When monoclinic CoNi₃F₄Br₄ [Cm, no. 8] is calculated with r²SCAN+rVV10 (remark: not the ground state; doubtful), the harmonic mean of the directional hole effective masses is 4.622 m_e.
We ran r2SCAN on tetragonal MnRh₂Al₃ [P4/mmm, no. 123] and found that its D(E) averaged from about 0.4 eV below to about 0.4 eV above E_F is 0.325 states/eV per atom, its spin polarization P close to the Fermi level is -1.81 % and its largest local magnetic moment (spin contribution) is 3.024 μ_B.
We ran HSEsol on trigonal Ga₃NPSb [P3m1, no. 156] (at 2 GPa) and found that its theoretical band gap E_g is 0.00 eV.
When hexagonal ScZrN [P6̄m2, no. 187] is calculated with HSE06, the formation energy per atom is -1.33 eV per atom.